Simulation summary

## (0001) surface of β-Si3N4 with NH2 and NH coverages of 6.0 and 6.0 nm⁻², surface N atom (bonded to 3 Si; 2.9 Å below the surface's top heavy atom; one of 12 alike)
PBEsol ΔSCF on r2SCAN+rVV10 geometries results
remark: its lab check passed, but had no case like this
N 1s BE (vs. E_vac, one-point calibration to experiment): 400.77 eV

## a-SiO2 with CH3 bonded to surface Si at 4.1 groups/nm², N atom (in a molecule with no bond to the surface; bonded to C and N) of intact adsorbed 1,2,4-triazole, θ = 0.69 nm⁻²
HSE06 ΔSCF on r2SCAN+rVV10 geometries results
remark: its lab check passed, but had no case like this; one small patch, and a learned potential made the glass
binding energy Eb of the nitrogen 1s level with respect to the vacuum level of the surface without adsorbates (calibrated to one measured line): 404.10 eV

## AlN(10-10), with one NH2 on each top Al and one H on each top N, surface N atom (bonded to 3 Al, and to Al of the adsorbate; 1.7 Å below the adsorbate-free surface's top heavy atom) beside the adsorbed product of the step N-H* + AlCl3 → N-AlCl2* + HCl, coverage 1.08 per nm²
r2SCAN ΔSCF on r2SCAN+rVV10 geometries results
remark: its lab check passed, but had no case like this; the product may have lower forms
binding energy Eb of the nitrogen 1s level with respect to the vacuum level of the surface without adsorbates (calibrated to one measured line): 401.20 eV
N 1s chemical shift referenced to the substrate's own N 1s line: 0.34 eV
initial-state component of the N 1s binding energy shift with respect to the substrate line: 0.24 eV
core-hole screening contribution to the N 1s BE shift relative to the substrate signal: 0.10 eV

## bare Ir(111), N atom (in C6H14NSi; bonded to 2 C and Si) of reacted SiH3(NiPr2) (split into C6H14NSi (on Ir) and 3 × H (on Ir)), coverage 0.98 per nm²
PBEsol ΔSCF on r2SCAN+rVV10 geometries results
remark: its lab check passed, but had no case like this; other products may be lower
N 1s core-level binding energy (CLBE, Fermi-level reference, aligned to one measured peak): 398.16 eV

## monoclinic HfO2 (-111) surface after fluorination (18.3 × 10¹⁴ F atoms/cm²), N atom (bonded to 2 C, and to Hf of the surface) of intact adsorbed pyridine, θ = 0.76 nm⁻²
r2SCAN ΔSCF on r2SCAN+rVV10 geometries results
remark: its lab check passed, but had no case like this; the surface is metastable, as it has a lower form; a bond of the surface opens
binding energy Eb of the nitrogen 1s level with respect to the vacuum level of the surface without adsorbates (calibrated to one measured line): 406.04 eV

## bare Ru(0001), N atom (bonded to N, and to Ru of the surface) of intact adsorbed N2, coverage 0.99 per nm²
PBEsol ΔSCF on r2SCAN+rVV10 geometries results
N 1s core-level binding energy (CLBE, Fermi-level reference, aligned to one measured peak): 400.29 eV

## Si(100)-(2×1), with one NH2 and one H on each dimer, and every NH2 on the same side of the row, surface N atom (bonded to 2 H and Si, and to Hf of the adsorbate; 0.1 Å below the adsorbate-free surface's top heavy atom) beside the adsorbed product of the step N-H* + Hf(NEtMe)4 → N-Hf(NEtMe)3* + HNEtMe, coverage 0.85 per nm²
r2SCAN ΔSCF on r2SCAN+rVV10 geometries results
remark: its lab check passed, but had no case like this; the product may have lower forms
binding energy Eb of the nitrogen 1s level with respect to the vacuum level of the surface without adsorbates (calibrated to one measured line): 403.00 eV

## Mo(110) (clean surface), N atom (in N2; bonded to N, and to 3 Mo of the surface; one of 2 alike) of reacted N2O (split into N2 (on Mo) and O (on Mo)), θ = 0.89 nm⁻²
RPBE ΔSCF on r2SCAN+rVV10 geometries results
remark: other products may be lower
N 1s core-level binding energy (CLBE, Fermi-level reference, aligned to one measured peak): 398.34 eV

## bare monoclinic ZrO2(-111), N atom (in C6H18HfN3; bonded to 2 C and Hf) of the adsorbed product of the step Hf(NMe2)4 → Hf(NMe2)3* + NMe2*, coverage 0.75 per nm²
HSE06 ΔSCF on r2SCAN+rVV10 geometries results
remark: its lab check passed, but had no case like this; the product may have lower forms
binding energy Eb of the nitrogen 1s level with respect to the vacuum level of the surface without adsorbates (calibrated to one measured line): 402.77 eV